DFT results

| Compound | Space group | Theory | Calculated band gap Eg [eV] | measured |
|---|---|---|---|---|
| MgZr2O5 | Cmcm, #63 | hybrid DFT (HSE06) | 6.03 | - |
| Rb13Ag2P5 | P-3m1 | hybrid DFT (HSE06) | 1.41 | - |
| KLa2AuTe6 | P4/nmm, #129 | DFT (r2SCAN) | 0.00 | - |
| Cs3LuH6 | I4/m, #87 | hybrid DFT (HSE06) | 3.82 | - |
| HgV2O6 | P-1, #2 | hybrid DFT (HSE06) | 3.75 | - |
| delafossite CuInO2 | - | hybrid DFT (HSE06) | 1.73 | - |
| Ca12Ga8Al3Si12AsN36 | P1 | DFT (r2SCAN) | 2.79 | - |
| SnGe2Si2 | C2/m, #12 | hybrid DFT (HSE06) | 0.23 | - |
| Li3Y7Ge2S8 | P-1, #2 | hybrid DFT (HSE06) | 0.29 | - |
| Li2Mg2Hg3Al2S9 | Cm, #8 | hybrid DFT (HSE06) | 2.79 | - |
| Li6ZnSi3Te2Se8 | C2, #5 | r²SCAN+rVV10 | 2.55 | - |
| Tl2VO4(AsO4) | I-4, #82 | hybrid DFT (HSE06) | 2.75 | - |
| Cs2AgAsTe4 | Fddd, #70 | hybrid DFT (HSE06) | 0.38 | - |
| LiRh4In5 | P4/m, #83 | hybrid DFT (HSE06) | 0.00 | - |
| Li2MgO2 | P-3m1, #164 | hybrid DFT (HSE06) | 6.81 | - |
| Al2SeS | R3m, #160 | G0W0 with spin-orbit coupling | 2.86 | - |
| N3SO2F | Cc, #9 | hybrid DFT (HSE06) | 6.07 | - |
| CeBiHf6Si8O32 | I-4, #82 | hybrid DFT (HSE06) | 0.44 | - |
| Mg3In6SnTe6I8 | P3m1, #156 | hybrid DFT (HSE06) | 1.51 | - |
| YBiO4 | I41/a, #88 | hybrid DFT (HSE06) | 2.48 | - |
| AgCuGaAlS4 | I-4, #82 | hybrid DFT (HSE06) | 2.67 | - |
| MgAl2ZrN4 | R-3m, #166 | hybrid DFT (HSE06) | 2.72 | - |
| La23RuO26(O2)11 | Pm, #6 | hybrid DFT (HSE06) | 2.79 | - |
| VMoO5 | Pnma, #62 | hybrid DFT (HSE06) | 1.48 | VMoO5 (P4/n): optical gap 0.9 eV (direct allowed plot, lower of two edges, photoacoustic spectroscopy) |